Q: What does a learned potential, on slabs that it relaxed and DFT didn't give for NaNi3O6 [C2/m]?
A: The area-weighted surface energy of the Wulff shape (MLIP-relaxed slabs, no DFT relaxation) is 0.84 J/m², the relative area of the predominant {hkl} family on the equilibrium crystal shape (ECS), from MLIP-optimized slabs without DFT reoptimization is 39 %, the equilibrium morphology flatness from MLFF-optimised slabs without DFT re-optimisation is 1.91, the equilibrium crystal shape (ECS) elongation from MLFF-relaxed slabs without DFT relaxation is 1.02 and the sphericity Ψ of the Wulff construction from slabs optimized with a machine-learned interatomic potential and not with DFT is 0.83.

Task: estimate the a learned potential, on slabs that it relaxed and DFT didn't result for LiZr30Ge8N10Te4 [P2/m].
Answer: area-weighted surface energy of the Wulff shape (MLIP-relaxed slabs, no DFT relaxation) 0.66 J/m², relative area of the predominant {hkl} family on the equilibrium crystal shape (ECS), from MLIP-optimized slabs without DFT reoptimization 78 %, equilibrium morphology flatness from MLFF-optimised slabs without DFT re-optimisation 6.62, equilibrium crystal shape (ECS) elongation from MLFF-relaxed slabs without DFT relaxation 1.03 and sphericity Ψ of the Wulff construction from slabs optimized with a machine-learned interatomic potential and not with DFT 0.54

Task: estimate the a learned potential, on slabs that it relaxed and DFT didn't result for Li2CdGeO4 [I-42m] (face: (0 0 1)).
Answer: area-weighted surface energy of the Wulff shape (MLIP-relaxed slabs, no DFT relaxation) 1.16 J/m², relative area of the predominant {hkl} family on the equilibrium crystal shape (ECS), from MLIP-optimized slabs without DFT reoptimization 63 %, equilibrium morphology flatness from MLFF-optimised slabs without DFT re-optimisation 1.22, equilibrium crystal shape (ECS) elongation from MLFF-relaxed slabs without DFT relaxation 1, sphericity Ψ of the Wulff construction from slabs optimized with a machine-learned interatomic potential and not with DFT 0.92 and relative area of the {001} form in the equilibrium morphology (slabs optimised with a machine-learning force field, not by DFT) 19 %

Q: What does a learned potential, on slabs that it relaxed and DFT didn't give for Fe3InTe3 [P2_1/m]?
A: The area-weighted surface energy of the Wulff shape (MLIP-relaxed slabs, no DFT relaxation) is 0.41 J/m², the relative area of the predominant {hkl} family on the equilibrium crystal shape (ECS), from MLIP-optimized slabs without DFT reoptimization is 23 %, the equilibrium morphology flatness from MLFF-optimised slabs without DFT re-optimisation is 1.01, the equilibrium crystal shape (ECS) elongation from MLFF-relaxed slabs without DFT relaxation is 2.03 and the sphericity Ψ of the Wulff construction from slabs optimized with a machine-learned interatomic potential and not with DFT is 0.87.